First-principles data

crystal	system	method	largest fluorine–niobium–oxygen bond angle [degrees]
gaseous NbF5(OMe2)	name: (dimethyl ether)pentafluoroniobium	ωB97X-D3(BJ)	179